DFT results

InCdScO<sub>4</sub> (space group R3m) | vdW-DF3-opt1 | cell volume per atom: 13.7 Å3/atom
Al<sub>9</sub>NbTi<sub>2</sub> (space group Fmmm) | r²SCAN+D3(BJ) | cell volume per atom: 15.4 Å3/atom
Al<sub>5</sub>As<sub>4</sub>Sb (space group I-4m2), +1% strain applied along the [001] axis | GFN1-xTB (tight binding) | cell volume per atom: 22.4 Å3/atom
Ge<sub>5</sub>SnS<sub>5</sub>Te (space group P3m1), -3.6% isotropic strain within the (0001) plane | r²SCAN+rVV10 (remark: doubtful: it relaxed to a cell whose proportions differ from the given one's by over 8%) | cell volume per atom: 24.3 Å3/atom